DFT results

With PET-OMAD-S (machine-learned potential), we obtain for Sn2BiAsSe5 (space group Cmc21) a volume of 27 Å^3/atom.
Calculations on SnPt₅Sb (space group No. 123) (at 12 GPa) with OFR2 yield a volume of 17 Å^3/atom.